Simulation summary

[DFT (r2SCAN)] threefold-coordinated C atom (Si_3≡C•) near the interface of SiO₂ on polar 4H-SiC faces, 0.8 Å into the 4H-SiC from interface 2, the C face, (000-1), of 4H-SiC against SiO2, total charge 0, reaction: C• + H2 → C-H + H (remark: one path at one site in one model; the products have a lower arrangement; the same calculation in HSE06 missed its lab check): energy of the final state relative to the neutral dangling bond alone and H2 in the gas = 0.52 eV
[RPBE] Si3≡Si• dangling bond near the SiO₂/Si(001) interface, model 3, 0.8 Å into the Si from interface 2, total charge 0, reaction: Si• + H2 → Si-H + H (remark: one path at one site in one model; the end was held apart, and is no minimum; the same calculation in HSE06 missed its lab check): energy of the final state relative to the neutral dangling bond alone and H2 in the gas = 1.77 eV
[RPBE] threefold-coordinated N with a dangling bond (bonded to three Ga) near the Al₂SiO₅/GaN(0001) interface, 1.1 Å into the GaN from interface 2, the N face, (000-1), of GaN against Al2SiO5, total charge 0, reaction: N• + H2 → N-H + H (remark: one path at one site in one model; the released atom ends up bonded, not free; not checked against measurements): energy of the final state relative to the neutral dangling bond alone and H2 in the gas = 0.47 eV, reaction energy from separated reactants to separated products = 0.00 eV
[hybrid DFT (HSE06)] a Ga dangling bond (backed by three N) near the interface of SiO2 on GaN(1-100), 0.7 Å into the GaN from interface 1, total charge 0, reaction: Ga• + H2 → Ga-H + H (remark: one path at one site in one model; the end was held apart, and is no minimum; not checked against measurements): energy of the final state relative to the neutral dangling bond alone and H2 in the gas = 1.43 eV